Calculated properties

When RuO4 adsorbed on a full inhibitor layer of butylphosphonic acid (bound by BuPO3H2 + OH* → PC4H10O3* + H2O; 0.7 per nm²) on methylated amorphous SiO2 as a model for SiOCH, with 2.8 Si–CH3 nm⁻² and 1.4 OH nm⁻² (1.45 nm² supercell) is calculated with optB88-vdW//r2SCAN+rVV10 (remark: not checked against measurements; one patch of a glass that a learned potential made; the slab may have a lower form), the E_ads of the molecule (negative = bound) is -0.48 eV. We ran r2SCAN on monolayer α-In2Se3 (subjected to +1% biaxial strain, after structural optimization of a polar input geometry, tetracoordinate metal beneath hexacoordinate metal) (remark: not checked against measurements) and found that its VB edge position relative to E_vac on the upper side is -6.762 eV and its CBM vs. vacuum (top surface) is -5.611 eV. We ran LAK on r2SCAN geometries on an In atom (neighbours O at 2.07, 2.08, 2.21, 2.27, 2.31 and 2.37 Å; nearest metal Zn at 3.06 Å; 4.49 Å from the defect) at an O vacancy (charge +1; the missing O was bonded to 1 In, 1 Ga and 1 Zn; nearest metals Ga at 1.6 Å, Zn at 1.8 Å, In at 2.0 Å, Zn at 3.4 Å and In at 3.4 Å) in amorphous InGaZnO4 quenched at 3 K/ps (remark: a learned potential made the glass; this form is never the stable one in HSE06) and found that its s-like net spin within the atom's PAW radius is 0.004 electrons, its l = 1 projected spin population in the atom's PAW augmentation sphere is 0.003 electrons and its atomic d spin population ρ_d within the PAW radius is 0.001 electrons. We ran r2SCAN+rVV10 on O-deficient, Al-doped monoclinic HfO2 (P21/c), 6.25% of cation sites holding Al and 1.56% of O sites empty for charge neutrality (ε_xx = ε_yy = -2% referred to the polar phase's (001) plane, this phase's own lowest-energy orientation, one SQS realization, Hf30Al2O63) (remark: not checked against measurements) and found that its ⟨ε^S⟩, static relative permittivity is 17.1, its static relative permittivity perpendicular to the film plane, strain held fixed, long axis along the normal and twofold axis lying in the plane is 15.2, its mean optical dielectric constant is 4.53, its lowest principal static κ at fixed strain is 14.2, its intermediate principal static κ at fixed strain is 17.8 and its highest principal component of the static clamped-strain permittivity is 19.4. We ran rev-vdW-DF2 on the reaction Ru(CH2C(CH)CH2)(cymene)* → Ru(cymene)* + CH2C(CH)CH2* on Ru(0001) (cymene: p-cymene) (remark: this method missed its lab check) and found that its intrinsic activation energy of the surface step, from the adsorbed reactant is 0.38 eV. We ran harmonic transition-state theory on optB88-vdW//rev-vdW-DF2 on the surface reaction CH3CH(CH2)NC(ads) + O(ads) → CH3C(CH2)NC(ads) + OH(ads) on Ni(111) (remark: the same calculation in rev-vdW-DF2 missed its lab check on barriers) and found that its log₁₀(k_1/s⁻¹), forward step, per site with θ = 1 for each adsorbed reactant, T = 200 °C is 3.4, its log₁₀(k_1/s⁻¹), forward step, per site with θ = 1 for each adsorbed reactant, T = 300 °C is 5.1, its log₁₀(k_1/s⁻¹), forward step, per site with θ = 1 for each adsorbed reactant, T = 400 °C is 6.2 and its log10 of the reverse rate constant in s⁻¹ at 300 °C, per site at unit coverages is 4.9. When tetragonal SnO2 (P42/mnm) doped with 8.6×10²⁰ cm⁻³ Hf (3.12% of the Sn sites) (without spin-orbit coupling, periodic arrangement of neutral dopant atoms, undoped bulk r2SCAN cell dimensions) is calculated with HSE06 on r2SCAN geometries (remark: not checked against measurements), the free carriers per dopant in the host bands is 0.00, the calculated E_g (undoped host) is 2.827 eV and the calculated lowest unoccupied minus highest occupied band energy in the doped supercell over the k-point set is 2.942 eV. We ran r2SCAN+rVV10 on polar o-Hf0.5Zr0.5O2 with 3.12% of the cations replaced by Ca and 1.56% of the O sites left vacant as compensation ((111) growth plane, -2% biaxial strain, disorder represented by a single quasi-random Zr16Hf15CaO63 supercell) and found that its mean net Bader charge of Ca is 1.57 e, its mean net Bader charge of Hf is 2.72 e, its mean net Bader charge of Zr is 2.68 e and its mean net Bader charge of O is -1.35 e.